Computed values

rSCAN run on CaTiCd4Sb4 (P2/m, monoclinic), uniaxial [010] strain of +2.4% finished: magnetic moment = 0.19 Bohr magnetons per atom
GGA-PBEsol run on Mn2Cu3Ni3 (P4mm), on the lattice of Mn2Pt3Ni3 finished: magnetic moment = 1.15 Bohr magnetons per atom
LDA (VWN) run on FeB-type manganese monoboride (Pnma, orthorhombic) finished: magnetic moment = 0.82 Bohr magnetons per atom [measured: saturation moment per atom = 0.96 μB (extrapolated to 0 K)]
GGA-PBE run on VS2, sheet, +1% biaxial strain in its plane finished: magnetic moment = 0.33 Bohr magnetons per atom
GGA-PBE run on FeCoMn2 (F-43m, cubic), under biaxial strain of +2% in the (111) plane, other dimensions fixed finished: magnetic moment = 1.72 Bohr magnetons per atom
r²SCAN run on Ga2CrO5 (Cmcm, orthorhombic) finished: magnetic moment = 0.25 Bohr magnetons per atom
GGA-PBEsol run on CrPdOSe (Pm, monoclinic), uniaxial [100] strain of +1.5% finished: magnetic moment = 0.00 Bohr magnetons per atom
r²SCAN run on FeSO4 (Cmcm) finished: magnetic moment = 0.67 Bohr magnetons per atom
GGA-PBEsol run on Fe3CoPdNi (Amm2, orthorhombic) finished: magnetic moment = 1.73 Bohr magnetons per atom
GGA-PBE run on Mn2Ta2O7 (Fd-3m, cubic) (remark: not the ground state) finished: magnetic moment = 0.91 Bohr magnetons per atom
GGA-PBE run on Cd2CrO4 (I4/mmm, tetragonal) finished: magnetic moment = 0.28 Bohr magnetons per atom
r²SCAN run on γ-HMnO2 (P21/c), +0.75% shear strain between [100] and [010] finished: magnetic moment = 0.00 Bohr magnetons per atom
GGA-PBEsol run on Cr2ZrTiN4 (Pmm2), +0.5% uniaxial strain along [010] finished: magnetic moment = 0.53 Bohr magnetons per atom
GGA-PBEsol run on VMn7C2 (P4/mmm) (remark: doubtful) finished: magnetic moment = 0.03 Bohr magnetons per atom
GGA-PBEsol run on TiV3O8 (Pmmm, orthorhombic) finished: magnetic moment = 0.25 Bohr magnetons per atom
WC run on Fe2CoPt (R3m, rhombohedral) finished: magnetic moment = 1.86 Bohr magnetons per atom
PBE+U run on Sr3VO4F (I4/mcm, tetragonal) finished: magnetic moment = 0.22 Bohr magnetons per atom
GGA-PBEsol run on CrTaS4 (Cmmm, orthorhombic), uniaxial [010] strain of +1.5% finished: magnetic moment = 0.44 Bohr magnetons per atom
r²SCAN run on HfVSe4 (Pc), +1.5% biaxial strain in the (001) plane finished: magnetic moment = 0.17 Bohr magnetons per atom
DFT-LDA run on GaVSe4 (Cmmm, orthorhombic) finished: magnetic moment = 0.00 Bohr magnetons per atom
GGA-PBE run on LiVSe2 (R-3m, rhombohedral), at 2 gigapascals finished: magnetic moment = 0.50 Bohr magnetons per atom
revPBE run on ZrCrN2 (P-6m2) (remark: not the ground state) finished: magnetic moment = 0.74 Bohr magnetons per atom
GGA-PBE run on Cs2LiMnC6N6 (Fm-3m, cubic) finished: magnetic moment = 0.12 Bohr magnetons per atom
GGA-PBE run on LaSb2FeO6 (R3), at 2.5 GPa finished: magnetic moment = 0.50 Bohr magnetons per atom
r²SCAN run on V7FeO12 (Cm, monoclinic) finished: magnetic moment = 0.85 Bohr magnetons per atom
DFT-LDA run on Ca2RuO4 (Cmce), +1.5% uniaxial strain along [010] finished: magnetic moment = 0.14 Bohr magnetons per atom
vdW-DF run on manganese thiophosphate (C2/m, monoclinic), (001) in-plane biaxial strain of +0.5% finished: magnetic moment = 0.00 Bohr magnetons per atom
GGA-PBE run on BaSr2VAs3 (Cmce, orthorhombic) finished: magnetic moment = 0.29 Bohr magnetons per atom
GGA-PBE run on chromium dibromide (P4_2/mnm, tetragonal), at 3 gigapascals finished: magnetic moment = 1.33 Bohr magnetons per atom
GGA-PBE run on CaNi2B2 (Fddd, orthorhombic) finished: magnetic moment = 0.00 Bohr magnetons per atom
GGA-PBEsol run on TbTe2 (P4/nmm, tetragonal), (001) in-plane biaxial strain of +0.75% finished: magnetic moment = 1.95 Bohr magnetons per atom
GGA-PBEsol run on VHI (P63/mmc), at 4 GPa finished: magnetic moment = 1.00 Bohr magnetons per atom